{"compound": "non-crystalline HfO2 with 6.7 surface OH groups per square nanometer", "system": "reaction [C6H4N3]* + HfCp(NMe2)3 → NMe2* + [C6H4N3]Hf(C5H5)(NMe2)2* (HfCp(NMe2)3 = (cyclopentadienyl)tris(dimethylamido)hafnium) at a full inhibitor layer of benzotriazole (bound by benzotriazole + OH* → C6H4N3* + H2O; 4.2 per nm²), A = 1.19 nm² per cell", "method": "HSE06-D3(BJ)//r²SCAN+rVV10", "remark": "not checked against measurements; a product has no bond to the surface, and might desorb; one patch of a glass that a learned potential made", "reaction energy (from the separated reactants to the adsorbed products) [eV]": -0.73}
{"compound": "clean (0001) facet of Ru", "system": "reaction Ru(tmm)(CO)3 → C7H5O3Ru* + H* (by C-H scission; Ru(tmm)(CO)3 = tricarbonyl(trimethylenemethane)ruthenium) at a full inhibitor layer of imidazole (bound by imidazole → C3H3N2* + ½ H2; 4.4 per nm²), cell footprint 1.57 nm², gas pressure set to 10 Pa", "method": "transition-state theory on optB88-vdW//r²SCAN+rVV10", "remark": "not checked against measurements; from a constrained structure, not a true saddle; the inhibitors move aside, over an unknown barrier; the top may be a constrained point on the way into the layer; with estimated vibrations", "log10 of the rate constant of the reaction from the adsorbed state in s⁻¹ (250 °C)": 1.4, "log10 of the reverse rate constant in s⁻¹ (250 °C)": 5.7, "log10 of the reaction probability per collision (250 °C)": -9.7}
{"compound": "clean (110) facet of W", "system": "reaction HfCp(NMe2)3 → C11H22HfN3* + H* (by C-H scission; HfCp(NMe2)3 = (cyclopentadienyl)tris(dimethylamido)hafnium) at a full inhibitor layer of ethanethiol (bound by EtSH → C2H5S* + ½ H2; 6.1 per nm²), cell footprint 1.48 nm², gas pressure set to 10 Pa", "method": "transition-state theory on optB88-vdW//r²SCAN+rVV10", "remark": "not checked against measurements; an unconfirmed saddle; with estimated vibrations", "log10 of the rate constant of the reaction from the adsorbed state in s⁻¹ (250 °C)": -19.8}
{"compound": "bare TiN(100)", "system": "reaction [C6H5O]* + MoCl5 → Cl* + [C6H5O]MoCl4 at a full inhibitor layer of phenol (bound by phenol → C6H5O* + ½ H2; 5.6 per nm²), less one molecule per cell,, 1.78 nm² cell", "method": "r²SCAN+rVV10", "remark": "not checked against measurements; from a constrained structure, not a true saddle; the top may be a constrained point on the way into the layer", "transition-state energy (relative to the separated reactants) [eV]": -0.17}
{"compound": "methylated amorphous SiO2 (a model of SiOCH), with 2.8 Si-CH3 and 1.4 OH per nm²", "system": "reaction O-[C3H9Si]* + TiI4 → O-TiI3* + [C3H9Si]I at a full inhibitor layer of (dimethylamino)trimethylsilane (bound by SiMe3(NMe2) + H* → SiC3H9* + C2H7N; 0.7 per nm²), 1.45 nm² cell", "method": "r²SCAN+rVV10", "remark": "one patch of a glass that a learned potential made; the slab may have a lower form", "reacting Si-I distance at the transition state [Å]": 3.02, "reacting Ti-O distance at the transition state [Å]": 2.02, "reacting Si-O distance at the transition state [Å]": 2.21, "reacting Ti-I distance at the transition state [Å]": 2.76}
{"compound": "clean (111) facet of Cu", "system": "reaction RuO4 → RuO3* + O* at a full inhibitor layer of butyl(dimethylamino)dimethylsilane (bound by SiMe2(nBu)(NMe2) → SiC8H20N* + ½ H2; 1.3 per nm²), less one molecule per cell,, A = 1.48 nm² per cell", "method": "r²SCAN+rVV10", "Bader charge of the reacting Ru atom at the transition state [e]": 1.45, "Bader charge of the reacting O atom at the transition state [e]": -1.02}